First-principles data

[DFT-r2SCAN] wurtzite-type GaN with magnesium substituted on 4.17% and zirconium on 4.17% of the cation sites, fully relaxed Ga44Mg2Zr2N48 supercell, one special quasi-random structure (remark: the same calculation in r2SCAN+rVV10 missed its lab check): optical permittivity perpendicular to c = 5.46, optical permittivity along c = 5.64
[DFT-r2SCAN] wurtzite-type GaN with zinc substituted on 16.7% and titanium on 16.7% of the cation sites, (0001) film, -2% epitaxial strain, one Ga32Zn8Ti8N48 SQS supercell (remark: the same calculation in r2SCAN+rVV10 missed its lab check): optical permittivity perpendicular to c = 6.09, optical permittivity along c = 6.40
[DFT (LDA)] zirconium-doped wurtzite AlN (6.25% of the cation sites) with 2.08% compensating cation vacancies, (0001) film, -2% epitaxial strain, one Al44Zr3N48 SQS supercell (remark: the same calculation in r2SCAN+rVV10 missed its lab check): optical permittivity perpendicular to c = 4.72, optical permittivity along c = 5.00
[DFT-HSE06] wurtzite Ga0.75Sc0.25N with Gd on 12.5% of the cation sites, stress-free, one quasi-random Ga30Sc12Gd6N48 cell (remark: the same calculation in r2SCAN+rVV10 missed its lab check): optical permittivity perpendicular to c = 5.54, optical permittivity along c = 5.70